HSE06 predicts that Pb₄Sn₄SeTe₇ (space group R3m, No. 160) has a calculated band gap of 0.62 eV.

GGA-PBEsol predicts that Ag₆GeSO₈ (space group I4₁/amd, No. 141) (+1% biaxial strain in (001), no Poisson relaxation) has a calculated band gap of 0.00 eV.

r2SCAN-L predicts that ordered Ge₁.₅Si₀.₅C (space group Cm, No. 8) (at 7.5 GPa) has a calculated band gap of 0.00 eV.

HISS gives Y3Cd4Al2 (space group C2/m) a calculated band gap of 0.00 eV.